SnGeSb3O10 (C2); SevenNet-l3i5 (machine-learned potential); heat of formation -1.34 eV/atom